Q: What does r²SCAN give for ordered Sn₀.₂Si₀.₈ (I4̄m2, No. 119) ((001) biaxial strain, ε = +1%)?
A: The ΔE vs. the undeformed cell is 2.105 meV/atom and the average in-plane normal stress (+ tensile, − compressive) is 1.464 GPa.